tetragonal O4PtZr (I4_1md, tetragonal) | HSE06 | computed energy band gap 2.79 eV
tetragonal Al4Ti2Zr (I4/mmm, tetragonal) | PBEsol | computed energy band gap 0.00 eV
orthorhombic AlMo3Ru4 (Cmmm, orthorhombic) | HSE06 | computed energy band gap 0.00 eV
rhombohedral IrRbSe2 (R-3m, rhombohedral), at the lattice parameters of KIrSe2 | r2SCAN | computed energy band gap 1.26 eV
cubic copper(I) tetracyanoborate (CuBC4N4) (P-43m, cubic), -3% [001] uniaxial strain | r2SCAN | computed energy band gap 3.41 eV
orthorhombic BaMgS2 (Pmmn, orthorhombic) | PBEsol | computed energy band gap 2.18 eV
orthorhombic InN4Sc2Y (Pmmm, orthorhombic) | MGGAC | computed energy band gap 1.32 eV
hexagonal AsN2Ti3 (P6_3/mmc, hexagonal), at the lattice parameters of Ti3AuN2 | PBEsol | computed energy band gap 0.00 eV
tetragonal IrPtZnZr (I-4m2, tetragonal) | HSE06 | computed energy band gap 0.00 eV
rhombohedral InZn2 (R-3m, rhombohedral) | PBEsol | computed energy band gap 0.00 eV
monoclinic HfPtS8Sn2 (C2/m, monoclinic) | r2SCAN | computed energy band gap 0.91 eV
rhombohedral PtTa (R-3m, rhombohedral) | HSE06 | computed energy band gap 0.00 eV [measured: PtTa (phase not stated): band gap 0 eV (a metal, no gap)]
ZnO (F-43m), -0.8% biaxial strain in the (110) plane | LDA | computed energy band gap 0.62 eV [measured: unstrained ZnO (zinc blende, F-43m): band gap 3.27 eV]
hexagonal C2SiTi (P6_3mc, hexagonal) | GLLB-SC | computed energy band gap 1.99 eV
tetragonal Ir2Ti3W (P4/mmm, tetragonal) | WC | computed energy band gap 0.00 eV
titanite-type CaGe2O5 (C2/c, monoclinic), (001) plane strained biaxially by -1% | LDA | computed energy band gap 2.82 eV